First-principles data

Crystal; Space group; System; measured; Method; Remark; Ionisation energy [eV]
cubic CaCl2; Fm-3m; (111) facet, 3.8 Å film; -; r2SCAN; -; 7.7
GeBiSbTe4; C2/m; sheet, 1 layer; -; HSE06; -; 5.3
ScInN2; P4/mmm; (110) surface, 11.4 Å film; -; r2SCAN; -; 3.9
4H-SnS2; -; 2D slab, 3 layers; SnS2 (P-3m1): ionisation energy = 6.44 eV (single crystal, 300 K, slight surface contamination, possible band bending, XPS); LDA; doubtful; 6.8
rhombohedral PbCdTe2; R-3m; (11-20) facet, 4.4 Å film; -; optB86b-vdW; -; 5.0
Si3N4; -; (0001)-oriented film, about 7 Å thick; -; PBEsol; -; 5.6
trigonal B3PAsSb; P3m1; (11-20) facet, 6.8 Å film; -; revPBE+D3(BJ); -; 5.0
orthorhombic BN; Fmm2; 2D slab, 5 layers; -; HSE06@PBE; -; 6.7
CdCl2; R-3m; sheet, 2 layers; -; PBE+D3(BJ); -; 8.0
ramsdellite MnO2; Pnma; (001) facet, 6.9 Å film; -; PBEsol; not the ground state; 6.4
orthorhombic ordered Sr0.5Ca0.5H2; Pmn21; (100) facet, 5.6 Å film; -; PBE; -; 4.4
M-type YTaO4; -; (010) facet, 16.6 Å film; -; PBE; -; 7.1
orthorhombic BeZn2S2Te; Imm2; (010) facet, 5.9 Å film; -; HSE06@PBE; -; 5.4
SnO2; P3221; (0001) surface, 6.3 Å film; SnO2 (P42/mnm): ionisation energy = 7.9 eV (valence band maximum relative to vacuum); HSE06; -; 9.0
Ga2NP; Pmn21; (100) surface, 7.0 Å film; -; PBEsol; -; 5.6
2H delafossite AgCoO2; -; (11-20) facet, 5.8 Å film; -; HSEsol; doubtful: the step to a band edge, which was taken from another method's bands, may not hold here; 6.0
wurtzite AlN; P63mc; (10-10) facet, 13.5 Å film; AlN (P63mc): ionisation energy = 9.5 eV (air-exposed epitaxial film, unchanged after sputter and anneal, synchrotron ARUPS); r2SCAN; -; 5.8
trigonal ordered In0.5Ga0.5Se; P-3m1; 2D slab, 3 layers; -; r²SCAN+D3(BJ); doubtful; 5.8
rhombohedral ordered Sn0.5Ge0.5; R-3m; (0001) facet, 21.5 Å film, hydrogen-capped; -; PBE; -; 4.6
ordered Sn0.5Ge0.5Se2; -; 2D slab; -; PBE+D3; -; 5.8
rhombohedral ordered AlP0.5As0.5; R3m; (11-20) facet, 3.9 Å film; -; PBE; -; 6.0
hexagonal Ba3GaN3; P63/m; (0001) facet, 5.7 Å film; -; vdW-DF-C09; -; 2.2
WSeTe; -; neutral vacant Te site (Va_Te) in a sheet, 36-atom cell; -; PBEsol; doubtful; 4.9
rock-salt NaCl; Fm-3m; (110) surface, 8.0 Å film; NaCl (Fm-3m): ionisation energy = 9 eV; PBE; -; 6.4